Q: What does Boltzmann equation in r²SCAN give for Ba1 Lu2 O4 in Pnma?
A: The fractional contribution of intermode tunnelling to κ_ph at room temperature from the phonon Boltzmann equation in r2SCAN is 5.60 %, the max-to-min anisotropy ratio of the phonon thermal conductivity at room temperature from r²SCAN BTE calculations is 2.33, the smallest eigenvalue of the κ_L tensor at room temperature (r2SCAN-BTE) is 4.69 W/(m·K), the mean relative phonon linewidth at room temperature (BTE, r2SCAN) is 2.10 % and the r2SCAN BTE lattice thermal conductivity at room temperature, averaged over x, y and z is 6.99 W/(m·K).